DFT results

Compound, Symmetry, Method, Magnetic moment [μB per atom]
trigonal Bi2 Cs2 In1 Zn1, No. 156, r2SCAN+rVV10, 0.00
monoclinic O14 Re2 Ti5, No. 14, r²SCAN, 0.00